Fe3Ir (100) in P4/mmm, 2 Fe termination above FeIr and, on the other side, FeIr termination above 2 Fe by r2SCAN -> mean surface energy 2.53 J/m², mean tensile surface stress averaged over directions 2.5 N/m
LaIrSi in P213, dilute boron incorporated on the silicon sublattice (B_Si) by r2SCAN -> heat of solution at saturation 0.39 eV, change of volume -11.3 Å³ per solute atom
ZnO, K migration by the interstitial mechanism, wurtzite, charge +1 by RPA+ on HSE06's orbitals (remark: this method missed its lab check) -> migration barrier (within the (0 0 1) plane) 0.40 eV
molybdenum dinitride (MoN2) in P63/mmc, (10-10) surface, Mo termination above 4 N, from the bulk band edges by r2SCAN -> electron affinity 3.02 eV
pyrite-type platinum diantimonide in Pa-3, neutral antimony vacancy (V_Sb), under antimony-rich conditions by r2SCAN -> defect formation energy 3.00 eV
rosiaite-type calcium metaantimonate (10-11), O termination above O and Sb, from the bulk band edges by HSE06 -> ionization energy 8.88 eV
ottemannite tin sesquisulfide, V_S migration, ion charge: -2, path: the easiest by HSE06 on a learned potential's paths -> migration barrier 0.77 eV
Ba3SnTeS4 in Cmcm, antimony incorporated on the tin sublattice (Sb_Sn) by r2SCAN+rVV10 with HSE06 band edges (remark: further charges may be stable) -> transition level above valence band (+1/-1) 1.55 eV, transition level below conduction band (+1/-1) 1.21 eV